First-principles data

amorphous InGaZnO4 (cooled at 270 K/ps), O atom (bonded to 1 In, 1 Ga and 1 Zn; to 2 In, 1 Ga and 1 Zn without the defect; 2.36 Å from the defect) at an O vacancy holding two H (charge +2; as one H on metal and a hydroxyl; the missing O was bonded to 2 Ga and 1 Zn; nearest metals Ga at 1.8 Å, Zn at 1.9 Å, Ga at 2.4 Å, In at 2.8 Å and Zn at 3.6 Å) / r2SCAN (remark: not checked against measurements; a learned potential made the glass; includes a lasting rearrangement of the glass; without the cell's charged background, about 0.2 eV higher per unit of positive charge; with the core hole its sign may differ) / O 1s binding energy shift without final-state effects, relative to the O average in the defect-free film 0.51 eV / initial-state ΔBE(O 1s) vs. the same atom without the defect -0.20 eV